Calculated properties

- NiRu4Ir5 in P4/mmm: DFT-r2SCAN distance between the nearest nickel and iridium atoms 2.61 angstrom, distance between the nearest ruthenium and iridium atoms 2.65 angstrom, nearest-neighbour spacing d(Ir–Ir) 2.69 angstrom
- Cs2As2O5 in P1: DFT-r2SCAN conduction-band density-of-states effective mass 1.4 m₀, Nc at 300 K 4.3e+19 cm⁻³, energy separation to the next conduction band 0.51 eV, effective mass of a hole (m*h) 5.6 m₀, valence-band density-of-states effective mass 6.3 m₀, effective density of states in the valence band at 300 K 4e+20 cm⁻³
- C20H24F6N6O2Si in P-1: r2SCAN+rVV10 Vzz at the Si nucleus -1.69 ×10²¹ V/m², EFG asymmetry parameter η at the Si site 0.19, Vzz at the O nucleus -15.1 ×10²¹ V/m², EFG asymmetry parameter η at the O site 0.79, O quadrupolar coupling magnitude 9.34 MHz, max. NQR freq. (O) 2.56 MHz
- BaMg2CoH8 in P-3m1: DFT-r2SCAN plasma frequency 2.75 eV, r.m.s. Fermi speed 4.59 ×10⁵ m/s, figure of merit ρ0λ 30.1 ×10⁻¹⁶ Ω m², plasma frequency along the direction where it is lowest 2.73 eV, largest principal plasma frequency 2.77 eV, product of resistivity and electron mean free path along the most favourable axis 30.1 ×10⁻¹⁶ Ω m²